With HSEsol, we obtain for a (110) surface slab of RuCo₂Al (thickness ~8 Å, Pt replacing the outermost Al atoms) an electronic DOS in a window of about ±0.2 eV centered on the Fermi energy of 0.364 states/eV per atom, a spin polarization near the Fermi level of -37.20 % and a largest on-site spin moment of 2.200 μB. Calculations on a (101̄1)-oriented Ag₂Cu₂In surface (R3̄m) (10.0 Å thick) with r²SCAN+D3(BJ)-ATM yield an electronic DOS in a window of about ±0.2 eV centered on the Fermi energy of 0.280 states/eV per atom. With WC, we obtain for a (100)-oriented Zr₂WGe₂ surface (P4/mbm) (10.2 Å thick) an electronic DOS in a window of about ±0.2 eV centered on the Fermi energy of 0.772 states/eV per atom. Calculations on the (110) surface of VPd (P4/mmm) (9.4 Å film) with LDA yield an electronic DOS in a window of about ±0.2 eV centered on the Fermi energy of 1.254 states/eV per atom. With r²SCAN+rVV10, we obtain for a (101̄0)-oriented Nb₄Mo₃Ru₂ surface (P3̄m1) (7.7 Å thick) (remark: doubtful) an electronic DOS in a window of about ±0.2 eV centered on the Fermi energy of 0.851 states/eV per atom. With MS-B86bl, we obtain for a (110)-oriented TiPt₂Al surface (P4/mmm) (6.0 Å thick) (remark: doubtful) an electronic DOS in a window of about ±0.2 eV centered on the Fermi energy of 0.785 states/eV per atom. With PBEsol, we obtain for a (010)-oriented MgLa₂Co₂ surface (Immm) (5.7 Å thick) an electronic DOS in a window of about ±0.2 eV centered on the Fermi energy of 0.820 states/eV per atom. With r2SCAN, we obtain for a (112̄0)-oriented TmPtP surface (P6̄m2) (4.1 Å thick) an electronic DOS in a window of about ±0.2 eV centered on the Fermi energy of 1.061 states/eV per atom, a spin polarization near the Fermi level of -71.44 % and a largest on-site spin moment of 1.545 μB. With r2SCAN, we obtain for a (112̄0)-oriented Ta₂CN surface (P3m1) (9.7 Å thick) an electronic DOS in a window of about ±0.2 eV centered on the Fermi energy of 0.408 states/eV per atom. Calculations on HfNb₂Ge (Cmcm) with PBEsol yield an electronic DOS in a window of about ±0.2 eV centered on the Fermi energy of 0.581 states/eV per atom, a GH of 64.07 GPa, a Young's modulus E in the Hill approximation of 170.3 GPa, a Poisson's ratio (Voigt–Reuss–Hill average) of 0.330, a vL (polycrystal) of 4.972 km s⁻¹ and a shear sound speed (polycrystalline) of 2.507 km s⁻¹. Calculations on a (001)-oriented Au₄Cu₂Zn₃ surface (C2/m) (17.7 Å thick) with BEEF-vdW yield an electronic DOS in a window of about ±0.2 eV centered on the Fermi energy of 0.287 states/eV per atom. With PBEsol, we obtain for the (001) surface of Sc4ZrN4 (I4/m) (8.9 Å film) an electronic DOS in a window of about ±0.2 eV centered on the Fermi energy of 0.351 states/eV per atom. Calculations on a (010)-oriented Ca₂RuSi₂ surface (C2/m) (4.3 Å thick) with HSE06 yield an electronic DOS in a window of about ±0.2 eV centered on the Fermi energy of 0.445 states/eV per atom. Calculations on a (010)-oriented Fe₅PtPdNi₃ surface (Amm2) (5.4 Å thick) with HSE06 yield an electronic DOS in a window of about ±0.2 eV centered on the Fermi energy of 0.267 states/eV per atom and a largest on-site spin moment of 3.535 μB. With MS-B86bl, we obtain for a (112̄0)-oriented Hf₂ZrNbN₄ surface (R3̄m) (4.7 Å thick) an electronic DOS in a window of about ±0.2 eV centered on the Fermi energy of 0.621 states/eV per atom. With PBEsol, we obtain for the (110) surface of TiNbSi4 (F222) (8.3 Å film) an electronic DOS in a window of about ±0.2 eV centered on the Fermi energy of 0.485 states/eV per atom. Calculations on a sheet of TaPtSe2Te2 (Pm) (1 layer) with rev-vdW-DF2 (remark: doubtful: the average over energy may be far from the value at the Fermi level itself, and can even change the other way) yield an electronic DOS in a window of about ±0.2 eV centered on the Fermi energy of 0.587 states/eV per atom. With r2SCAN, we obtain for a (100) surface slab of YZnSn₂ (with a thickness of about 9 Å) an electronic DOS in a window of about ±0.2 eV centered on the Fermi energy of 0.455 states/eV per atom. With LDA, we obtain for a (110)-oriented Zr₄Zn₃Al surface (P4/mmm) (6.5 Å thick) an electronic DOS in a window of about ±0.2 eV centered on the Fermi energy of 1.116 states/eV per atom. Calculations on a (112̄0)-oriented LaZnSi surface (P6̄m2) (23.0 Å thick) with r2SCAN yield an electronic DOS in a window of about ±0.2 eV centered on the Fermi energy of 0.723 states/eV per atom. Calculations on PtNi₂CuAl₄ (P4mm) with vdW-DF yield an electronic DOS in a window of about ±0.2 eV centered on the Fermi energy of 0.312 states/eV per atom. With PBEsol, we obtain for the (100) surface of BaLaFeO4 (I4mm) (7.5 Å film) an electronic DOS in a window of about ±0.2 eV centered on the Fermi energy of 0.312 states/eV per atom, a spin polarization near the Fermi level of -53.87 % and a largest on-site spin moment of 3.475 μB. With HSE06, we obtain for the (010) surface of LaPdCuSn2 (P21/m) (6.7 Å film) an electronic DOS in a window of about ±0.2 eV centered on the Fermi energy of 0.565 states/eV per atom. With vdW-DF-cx, we obtain for a (110)-oriented B1 indium(III) arsenide surface (12.0 Å thick) an electronic DOS in a window of about ±0.2 eV centered on the Fermi energy of 0.587 states/eV per atom. With SG4, we obtain for Mg₆AgAl (I4/mmm) an electronic DOS in a window of about ±0.2 eV centered on the Fermi energy of 0.358 states/eV per atom. Calculations on a (001)-oriented TaW₂ surface (C2/m) (18.2 Å thick) with r2SCAN yield an electronic DOS in a window of about ±0.2 eV centered on the Fermi energy of 0.586 states/eV per atom. With r²SCAN+SOC, we obtain for a (112̄0)-oriented ScPdSi surface (P6̄m2) (8.4 Å thick) an electronic DOS in a window of about ±0.2 eV centered on the Fermi energy of 0.385 states/eV per atom. With LDA, we obtain for LaNbPO (P4/nmm) an electronic DOS in a window of about ±0.2 eV centered on the Fermi energy of 0.484 states/eV per atom. With r2SCAN, we obtain for SrHfP₂ (R3m) an electronic DOS in a window of about ±0.2 eV centered on the Fermi energy of 0.116 states/eV per atom. With LDA, we obtain for a (100)-oriented Zr₃Al₂ surface (P4₂/mnm) (3.8 Å thick) an electronic DOS in a window of about ±0.2 eV centered on the Fermi energy of 1.551 states/eV per atom. With LDA, we obtain for a (112̄0)-oriented Zr₄AlC₂Sb surface (P6̄m2) (8.3 Å thick) an electronic DOS in a window of about ±0.2 eV centered on the Fermi energy of 0.530 states/eV per atom. With r2SCAN, we obtain for the (100) surface of Ti2PdSi2 (P4/mbm) (12.4 Å film) an electronic DOS in a window of about ±0.2 eV centered on the Fermi energy of 0.652 states/eV per atom.